orthorhombic ScGeSi in Cmcm / r2SCAN / clean-limit λ_L (r2SCAN, SOC-corrected where applicable) 42 nm / r2SCAN superconducting coherence length in the clean limit, including any spin-orbit correction 1260 nm / λ⟨ω²⟩ 235 meV² / logarithmic moment ω_log of the Eliashberg spectral function at the r2SCAN level, after any spin-orbit correction 19.7 meV
tetragonal Mg₂WPt₉ in P4/mmm / r2SCAN / ΔE_f -0.5 eV/atom
monoclinic In₂AlAsSe₃ in Cm / r²SCAN+rVV10 / lattice thermal conductivity along the most conductive direction at room temperature (BTE, r2SCAN) 7.01 W m-1 K-1
tetragonal ZnInAlS₄ in I4̄ / HSE06 / calculated lowest direct bandgap 3.30 eV / calculated band gap including spin-orbit coupling 3.27 eV / theoretical density 3.46 g/cc / formation energy with respect to competing phases 1 meV atom⁻¹
K4BeAs2 in R-3m / Boltzmann equation in the hybrid HSE06 / fractional contribution of the wave-like channel to κ_ph at room temperature (BTE, HSE06 force constants) 12.13 % / κ_L anisotropy (max/min) at room temperature from the HSE06 phonon BTE 1.24 / κ_L along the lowest-κ_L direction (HSE06, 300 K) 0.95 W m-1 K-1 / average phonon linewidth-to-frequency ratio at room temperature from the Boltzmann transport equation with HSE06 3.88 % / average lattice thermal conductivity at room temperature from the Boltzmann transport equation (HSE06) 1.10 W m-1 K-1
orthorhombic AgMg₂InS₄ in Pmn2₁, temperature: 300 / Boltzmann equation in r²SCAN / average κ_L at room temperature (BTE, r2SCAN) 2.47 W m-1 K-1 / lattice contribution to the thermal conductivity along the least conducting axis at room temperature, calculated by solving the BTE with the r²SCAN functional 2.01 W m-1 K-1 / ratio of κ_L in the most conductive direction to that in the least conductive at room temperature (Boltzmann transport, r²SCAN) 1.47 / mean phonon Γ/ω (r2SCAN, 300 K) 2.2 % / off-diagonal share of κ_lat at room temperature with the r2SCAN meta-GGA 5.78 %
hexagonal Sr₂Rh₁₂Si₇ in P6̄, (112̄0) facet / r2SCAN / E_surf 1.8 J/m2
cubic perovskite SrNbO₃ / r2SCAN / ΔE_f -3.1 eV/atom
monoclinic ordered GdI₀.₅Cl₂.₅ in Pm / r2SCAN / ΔE_f -2.4 eV/atom
Mg2SnS4 in Pnma / r²SCAN+rVV10 / theoretical density 3.25 g/cc / formation energy with respect to competing phases 20 meV atom⁻¹ / crystal binding energy relative to isolated atoms 3.95 eV/atom [measured: density 3.237 g/cm³ (orthorhombic, single crystal, calculated from X-ray cell)]
trigonal Ba₂GaSn₃ in P3m1, spin-orbit: if heavy / Eliashberg theory (on r²SCAN's linear response, with PBEsol's spin-orbit correction) / r2SCAN superconducting coherence length in the clean limit, including any spin-orbit correction 94 nm / relative spread of the superconducting gap over the Fermi surface (r2SCAN, with any SOC correction) 56 % / r2SCAN λ⟨ω²⟩ with spin-orbit correction where applied 56 meV²
BiGaTe in Pnma / r²SCAN+rVV10 / elastic shear modulus 19 GPa / modulus of elasticity in tension 47 GPa
monoclinic TiSn₉O₂₀ in C2/m / r²SCAN+rVV10 / total magnetic moment per atom 0.0 Bohr magnetons per atom
ε-NiIn / r2SCAN / V/N 17 A^3/atom
orthorhombic Tl₂P₂S₆ in Immm / HSE06 / calculated energy gap 2.6 eV
Ca3Al2Ge3O12 in Ia-3d, (110) surface / r2SCAN / ionization energy 6.1 eV